A Ti atom (in Cl3Ti; bonded to 3 Cl, and to Ru and 2 Al of the surface) of reacted TiCl4 (split into Cl3Ti (on Al and Ru) and Cl (on Al and Ru)) on pristine RuAl (110) facet (coverage 1.00 per nm²) was studied in r2SCAN ΔSCF on r2SCAN+rVV10 geometries (remark: not checked against measurements; other products may be lower; less sure for a transition metal in a compound), where its EB(Ti 2p3/2) + Φ(adsorbate-free surface) − EB(Ti 2p3/2 of Ti bonded to 4 Cl in gas-phase TiCl4) equals -5.52 eV, its initial-state contribution to ΔCEBE(Ti 2p3/2) w.r.t. Ti bonded to 4 Cl in an isolated TiCl4 molecule, with the work function φ of the adsorbate-free slab added equals -2.05 eV and its screening contribution ΔE_scr to the Ti 2p3/2 XPS shift from Ti with 4 Cl nearest neighbours in TiCl4 vapour, after adding the surface's pre-adsorption work function equals -3.47 eV. A surface Ti atom (bonded to 5 N, and to F of the adsorbate; level with the adsorbate-free surface's top heavy atom; one of 4 alike) beside intact adsorbed MoF6 on pristine TiN (100) facet (coverage 0.86 per nm²) was studied in r2SCAN ΔSCF on r2SCAN+rVV10 geometries (remark: its lab check passed, but had no case like this), where its ΔEB(Ti 2p3/2) relative to the substrate line equals 0.24 eV, its Ti 2p3/2 core-level shift excluding final-state screening, relative to the same line of the substrate equals 0.22 eV and its final-state relaxation term in BE(Ti 2p3/2) − BE(substrate Ti 2p3/2) equals 0.02 eV. A surface Ti atom (bonded to 5 O, and to N of the adsorbate; 1.0 Å below the adsorbate-free surface's top heavy atom) beside the adsorbed product of the step Hf(NMe2)4 → Hf(NMe2)3* + NMe2* on pristine (110) facet of rutile-type TiO2 (coverage 0.87 per nm²) was studied in r2SCAN ΔSCF on r2SCAN+rVV10 geometries (remark: its lab check passed, but had no case like this; the product may have lower forms; less sure, as electrons probably drifted into a level that the hole pulls down; less sure for a transition metal in a compound), where its ΔEB(Ti 2p3/2) relative to the substrate line equals -0.51 eV and its final-state relaxation term in BE(Ti 2p3/2) − BE(substrate Ti 2p3/2) equals 0.00 eV. Within r2SCAN ΔSCF on r2SCAN+rVV10 geometries, a surface Ti atom (bonded to 8 Si, and to Cl of the adsorbate; 0.1 Å above the adsorbate-free surface's top heavy atom) beside intact adsorbed AlMe2Cl on clean (001)-oriented C54 TiSi2 surface (coverage 0.64 per nm²) (remark: its lab check passed, but had no case like this; the thin slab distorts; the surface is metastable, as it has a lower form; at best metastable, as a reacted form is lower) is found to have a ΔEB(Ti 2p3/2) relative to the substrate line of 0.75 eV, a Ti 2p3/2 core-level shift excluding final-state screening, relative to the same line of the substrate of 1.13 eV and a final-state relaxation term in BE(Ti 2p3/2) − BE(substrate Ti 2p3/2) of -0.38 eV. A Ti atom (in Cl3Ti; bonded to 3 Cl, and to Ru of the surface) of the adsorbed product of the step TiCl4 → TiCl3* + Cl* on clean Ru(0001) (coverage 0.99 per nm²) was studied in RPBE ΔSCF on r2SCAN+rVV10 geometries (remark: not checked against measurements; the product may have lower forms; less sure for a transition metal in a compound), where its EB(Ti 2p3/2) + Φ(adsorbate-free surface) − EB(Ti 2p3/2 of Ti bonded to 4 Cl in gas-phase TiCl4) equals -5.18 eV.